Calculated properties

Crystal & System & Method & Remark & Result \\
\hline
HfCl$_{4}$ on GaN(0001) covered by Cl at three-quarters of a monolayer, counted per top Ga atom & molecular adsorption, coverage 0.95 nm⁻² & ωB97M-V//r²SCAN+rVV10 & not checked against measurements; the slab has an unscreened polarization field; a bond of the surface opens & adsorption energy (negative if bound) -0.62 eV \\
gaseous GaBr3(thf) & name: tribromo(tetrahydrofuran)gallium & ωB97M-V without VV10//ωB97X-D3(BJ) & - & dipole moment 6.63 D \\